- dissociative (e,2e) reaction of gas-phase AlH(SH) leading to neutral Al(SH) and the H⁺ ion: ωB97M-V//ωB97X-D3(BJ) (remark: not checked against measurements) thermochemical threshold at 0 K 15.08 eV
- gas-phase dissociative electron attachment e⁻ + MgCl(OMe) → MgCl + OCH3⁻: CCSD(T)//ωB97X-D3(BJ) (remark: not checked against measurements) thermochemical threshold at 0 K 2.62 eV